First-principles data

Compound & Space group & Theory & Shear modulus of elasticity [GPa] & Young modulus [GPa] \\
\hline
orthorhombic Nb3SiTe6 & Pnma, orthorhombic & r2SCAN+D4 & 24 & 59 \\
orthorhombic Pr2AlTe & Cmcm, orthorhombic & DFT (r2SCAN) & 33 & 84 \\
rhombohedral InSnBr3 & R3c, rhombohedral & DFT (r2SCAN) & 2 & 5 \\
Li2PdPt & R3m & DFT (r2SCAN) & 44 & 117 \\
ErPd3S4 & Pm-3n & DFT (r2SCAN) & 27 & 76 \\
orthorhombic RhRuO4 & Cmmm, orthorhombic & DFT (r2SCAN) & 109 & 288 \\
orthorhombic Zr3ZnN & Cmcm, orthorhombic & DFT (LDA) & 83 & 210 \\
monoclinic ZnBe2S3 & Cc, monoclinic & DFT (r2SCAN) & 55 & 138 \\
La3Ga5SiO14 & P3 & DFT (r2SCAN) & 46 & 118 \\
tetragonal CsRb2SiF7 & P4/mbm, tetragonal & DFT (r2SCAN) & 16 & 40 \\
orthorhombic TiAlSi & Cmcm, orthorhombic & DFT (r2SCAN) & 99 & 236 \\
orthorhombic ZnGaSnSb3 & Imm2, orthorhombic & r2SCAN+rVV10 & 28 & 71 \\
K4OBr2 & I4/mmm & r2SCAN+rVV10 & 10 & 25 \\
monoclinic Zr2NiGe2 & C2/m, monoclinic & DFT (r2SCAN) & 83 & 210 \\
hexagonal Zr2Ga3C4 & P63/mmc, hexagonal & DFT (r2SCAN) & 140 & 335 \\
A15 Mo3Al & - & DFT (r2SCAN) & 130 & 330 \\
triclinic Na24Er7BiBr48 & P-1, triclinic & r2SCAN+rVV10 & 10 & 27 \\
Co9Si4B2 & I-42m & DFT (r2SCAN) & 121 & 310 \\
trigonal Mg2Mn2Ta2O9 & P-3c1, trigonal & DFT (r2SCAN) & 67 & 176 \\
triclinic LiV4O10 & P-1, triclinic & r2SCAN+U & 30 & 76 \\
Lu2RuSn2 & C2/m & DFT (r2SCAN) & 40 & 105 \\
tetragonal Hf3Tc2Pt & P4/mmm, tetragonal & DFT (r2SCAN) & 91 & 236 \\
hexagonal CaTa3NbO11 & P6322, hexagonal & DFT (r2SCAN) & 56 & 154 \\
BaHfN2 & P4/nmm & DFT (PBEsol) & 42 & 113 \\
monoclinic Li5GeP3 & C2/c, monoclinic & DFT (r2SCAN) & 33 & 77 \\
hexagonal Au5Pb & P-62m, hexagonal & r2SCAN+rVV10 & 19 & 52 \\
orthorhombic Sc2SiSe & Cmcm, orthorhombic & DFT (r2SCAN) & 63 & 154 \\
trigonal Zr3Te2S4 & P-3m1, trigonal & r2SCAN+rVV10 & 22 & 55 \\
Y2Mo3O12 & Pba2 & DFT (r2SCAN) & 32 & 78 \\
Hf3GaC2 & P63/mmc & DFT (r2SCAN) & 131 & 312 \\
LiPdPb4 & I4/mcm & r2SCAN+rVV10 & 16 & 44 \\
monoclinic Ga2Te3 (digallium tritelluride) & Cc, monoclinic & r2SCAN+rVV10 & 20 & 48 \\